Computed values

scandium solute at the Σ11[11̄0](113) symmetrical tilt grain boundary in face-centered cubic iridium, segregation site: most open Ir, boundary area per solute atom = 0.86 nm²; DFT-r2SCAN (remark: this method missed its lab check); segregation energy ΔE_seg from a bulk Ir substitutional site (negative if bound) -0.28 eV